DFT results

Q: What does r2SCAN+rVV10 give for the band of the O-H stretch of weakly hydrogen-bonded OH bonded to Si (the higher in wavenumber of 2 such; 3 modes per cell) at the reacting site after the step O-SiMe3* + [AlMe2(OiPr)]2 → O-Al2Me3(OiPr)2* + SiMe4 (earlier: SiMe3(NMe2) binds at O-H and loses NMe2 as HNMe2) on hydroxylated (101) face of α-cristobalite SiO2 with 4.9 OH nm⁻² present as single silanols (computational cell 1.6 nm² in area) (remark: such values missed their lab check in r2SCAN+rVV10; the product may have lower forms; rough for a hydrogen-bonded group)?
A: The Morse-corrected vibrational frequency is 3557 cm^-1.